Computed values

## clean AlN(10$\bar{1}$0) slab, surface Al atom (bonded to 3 N, and to Cl of the adsorbate; level with the adsorbate-free surface's top heavy atom) beside reacted SiHCl3 (split into Cl2HSi (on Al and N) and Cl (on Al)), at a coverage of 1.08/nm²
r²SCAN ΔSCF on r²SCAN+rVV10 geometries results
remark: its lab check passed, but had no case like this; its calibration, in a metal, may not carry over; other products may be lower
Al 2p3/2 binding energy (referenced to the vacuum level of the adsorbate-free surface, calibrated to one measured line): 78.77 eV